Simulation summary

Within r2SCAN ΔSCF, a complex of an O vacancy and a Ta-for-Zr substitution in monoclinic zirconia [P21/c, #14] (charge +1, on the O site with 4 Zr at 2.15 to 2.27 Å, atom: Zr with 6 O at 2.05 to 2.25 Å, 2.2 Å from the defect) (remark: such values missed their lab check, which had only other elements) is found to have a Zr 3d core-level shift relative to the perfect crystal of -0.67 eV, an initial-state contribution to the Zr 3d core-level shift relative to the perfect crystal of -0.13 eV and a core-hole screening component of the zirconium 3d XPS chemical shift vs. the defect-free crystal of -0.54 eV.
Within r2SCAN ΔSCF on HSE06 geometries, a Zr atom (bonded to 6 O at 1.96 to 2.43 Å; 2.6 Å from the defect's centre; 1.5 Å into the orthorhombic Hf0.5Zr0.5O2 from the interface) at an O vacancy with added 2 H (charge +4; 0.4 Å into the amorphous SiO2 from the interface) in a stack of Hf0.5Zr0.5O2 (orthorhombic, (100) orientation) on SiO2 (amorphous) (remark: atoms' shifts narrowly missed their lab check; one small model of the interface; the alloy is an ordered stand-in; the passivant doesn't stay bonded at the defect; a final state kept from drawing electrons into an empty level) is found to have a Zr 3d XPS shift relative to the mean line of pristine orthorhombic Hf0.5Zr0.5O2 of 1.58 eV.
A Zr atom (bonded to 6 O at 2.01 to 2.34 Å; 2.2 Å from the defect's centre; 3.1 Å into the amorphous Hf0.5Zr0.5O2 from the SiO2/Hf0.5Zr0.5O2 interface nearest the channel's lower face) at an O vacancy (charge 0; 0.9 Å into the amorphous Hf0.5Zr0.5O2 from the SiO2/Hf0.5Zr0.5O2 interface nearest the channel's lower face) in a stack of Hf0.5Zr0.5O2 on Si(001) with an interfacial SiO2 layer was studied in HSE06 ΔSCF (remark: atoms' shifts narrowly missed their lab check; one small model of the interface; a final state kept from drawing electrons into an empty level), where its Zr 3d binding energy shift relative to the average inside the defect-free amorphous Hf0.5Zr0.5O2 equals -0.08 eV.
Within r2SCAN ΔSCF, a complex of a H interstitial defect and an O vacancy in zircon (ZrSiO4) (charge -3, atom: Zr with 1 H at 1.89 Å, 6 O at 2.22 to 2.75 Å, 1 Si at 2.58 Å and 1 Zr at 3.07 Å, 1.5 Å from the defect) (remark: such values missed their lab check, which had only other elements) is found to have a Zr 3d core-level shift relative to the perfect crystal of -4.48 eV, an initial-state contribution to the Zr 3d core-level shift relative to the perfect crystal of -3.51 eV and a core-hole screening component of the zirconium 3d XPS chemical shift vs. the defect-free crystal of -0.97 eV.
A Zr atom (bonded to 7 O at 2.21 to 2.67 Å and 1 Zr at 3.68 Å; 2.0 Å from the defect's centre; 2.4 Å into the amorphous ZrO2 from the interface) at an O vacancy (charge -2; 4.2 Å into the amorphous ZrO2 from the interface) in a stack of bilayer of a-ZrO2 on top of a-Al2O3 was studied in PBEsol ΔSCF on HSE06 geometries (remark: atoms' shifts narrowly missed their lab check; one small model of the interface), where its Zr 3d binding energy shift relative to the average inside the defect-free amorphous ZrO2 equals -1.72 eV, its Zr 3d initial-state shift with respect to the average binding energy in the interior of the amorphous ZrO2 without the defect equals -0.68 eV and its final-state contribution to the Zr 3d core-level shift relative to the mean line inside defect-free amorphous ZrO2 equals -1.04 eV.
Within HSE06 ΔSCF on r2SCAN geometries, a complex of a Zr-for-Hf substitution and a Ta-for-Hf substitution in m-hafnium oxide (charge +1, atom: Zr with 7 O at 2.03 to 2.33 Å, part of the defect) (remark: such values missed their lab check, which had only other elements) is found to have a Zr 3d binding energy minus that of zirconium substituting for hafnium in charge state 0 of 0.18 eV.